DFT results

PBEsol+DMFT predicts that TaNb (Fd3̄m) (remark: doubtful: differences from other cells or methods may come from unequal k-meshes, smearings or other settings) has a quasiparticle mass enhancement 1/Z of 1.059.
PBEsol+DMFT gives W3MoCo2 (Fmm2) (remark: doubtful: differences from other cells or methods may come from unequal k-meshes, smearings or other settings) a quasiparticle mass enhancement 1/Z of 1.133.
PBEsol+DMFT predicts that BaPd₄O₈ (R3̄m) (constrained to the BaNi₄O₈ lattice) has a quasiparticle mass enhancement 1/Z of 1.963.
PBEsol+DMFT predicts that TiTaNb2N4 (P4mm) (remark: doubtful: differences from other cells or methods may come from unequal k-meshes, smearings or other settings) has a quasiparticle mass enhancement 1/Z of 1.110.
PBEsol+DMFT gives TiZrC (R-3m) (remark: doubtful: differences from other cells or methods may come from unequal k-meshes, smearings or other settings) a quasiparticle mass enhancement 1/Z of 1.078.